AFQMC gives BFTe [#38] a cohesive energy (E_coh) of 4.071 eV atom⁻¹.